compound, case, method, remark, d_min(Ru–Ru) [Å], longest Ru-Ru bond distance [Å], Ru(surface)-C(adsorbate) bond distance [Å]
"Ru(0001)-p(2×2)-O (θ = 1/4, hcp sites)", "surface Ru atom (bonded to 9 Ru, and to C of the adsorbate; 1.2 Å below the adsorbate-free surface's top heavy atom) beside reacted ZnMe2 (split into CH3Zn (on Ru) and CH3 (on Ru)), coverage 0.99 per nm²", r²SCAN+rVV10, other products may be lower, 2.58, 2.71, 2.13